First-principles data

Compound	Space group	Functional	Hole mass (at 17° from the normal to the ac plane) [m_e]	Hole mass (at 14° from a) [m_e]
KNb2Cl11	P-1	r²SCAN+rVV10	2.4	5.7